Within optPBE-vdW, Cd5HgS3Te2Se (Cm) (remark: doubtful: the gap is so narrow that the bands may be inverted) is found to have an electron effective mass of 0.05 m_e.
Within PBEsol, LiAl3In2S4Se4 (P-4) is found to have an electron effective mass of 0.22 m_e.
Sr2TaNbO7 (Amm2) was studied in PBEsol, where its electron effective mass equals 0.68 m_e.
FrLiHgSe2 (I-4m2) was studied in HSE06, where its electron effective mass equals 0.15 m_e.
Within BLYP, Rb2NaIrCl6 (P-3m1) is found to have an electron effective mass of 1.40 m_e.
Within HISS, Ba2OHI (C2/m) is found to have an electron effective mass of 1.20 m_e.
LaAgMoWO8 (I-4) was studied in r2SCAN, where its electron effective mass equals 2.05 m_e.
InAl2GaP3As (Pm) was studied in PBEsol (remark: doubtful: two programs disagree under PBEsol), where its electron effective mass equals 0.31 m_e.
A nanosheet of PbAt2 (R-3m) (3-layer-thick film) was studied in HSE06, where its electron effective mass equals 0.18 m_e.
Within PBEsol, RbNaCdTeSe (Ama2) is found to have an electron effective mass of 0.18 m_e.
Within r2SCAN+D3(BJ), AuAsO4 (C2/c) is found to have an electron effective mass of 1.93 m_e.
Within PBEsol, Ba5Nb4O15 (P-3m1) is found to have an electron effective mass of 0.90 m_e.
Within rVV10, Te2SeO7 (Pmn21) is found to have an electron effective mass of 1.28 m_e.
Within PBEsol, KBiSTe (R3m) is found to have an electron effective mass of 0.16 m_e.
Within rev-vdW-DF2, Sn3Si3N8 (Imm2) is found to have an electron effective mass of 0.28 m_e.
Within r2SCAN, Rb6TaNbSe6Te2 (Cm) is found to have an electron effective mass of 1.15 m_e.
Within vdW-DF-cx, K2CdSnS4 (I-42m) is found to have an electron effective mass of 0.31 m_e.
Within r2SCAN, Cd2Zn3Hg3S2Te6 (C2) is found to have an electron effective mass of 0.06 m_e.
Within AM05, BaLaCuS3 (P21/m) is found to have an electron effective mass of 0.59 m_e.
Within BLYP, CdZn2SSe2 (I-4m2) is found to have an electron effective mass of 0.10 m_e.
Within vdW-DF-C09, CsVCl6 (C2/m) (remark: doubtful: it relaxed to a cell whose proportions differ from the given one's by over 8%) is found to have an electron effective mass of 0.73 m_e.
Within PBEsol, Ag3PO3 (R3c) is found to have an electron effective mass of 0.54 m_e.
Rb2O4ICl (C2/m) was studied in PBEsol, where its electron effective mass equals 0.99 m_e.
Ti3Pt2NiGe3 (P3m1) was studied in PBEsol, where its electron effective mass equals 1.88 m_e.
Within PBEsol, Mg2Hg4SeS5 (P1) is found to have an electron effective mass of 0.05 m_e.
Mg3Sc2SiO8 (Cm) was studied in PBEsol, where its electron effective mass equals 0.49 m_e.
Within LDA, BaMgBiH (P4/nmm) is found to have an electron effective mass of 0.32 m_e.
In3GaSe4 (Cm) was studied in LDA (remark: doubtful: the gap is so narrow that the bands may be inverted), where its electron effective mass equals 0.06 m_e.
Within WC, SrPbCa2Zn2S6 (Amm2) is found to have an electron effective mass of 0.43 m_e.
In4GaP2As3 (C2) was studied in r2SCAN+D3(BJ)-ATM, where its electron effective mass equals 0.05 m_e.
Sn3SSe5 (P31m) was studied in vdW-DF3-opt1, where its electron effective mass equals 0.29 m_e.
Within HISS, CdHgZn3Te5 (R3m) is found to have an electron effective mass of 0.10 m_e.